Calculated properties

According to r2SCAN+rVV10, D022 Ni₃Nb (+2% uniaxial strain parallel to [001]) has an average DOS within approximately ±0.2 eV of the Fermi level of 0.399 states/eV per atom, an average Fermi velocity of 4.209 10⁵ m/s, a strain energy of 3.327 meV atom⁻¹ and a longitudinal stress in uniaxial tension (+) or compression (−) of 4.548 GPa.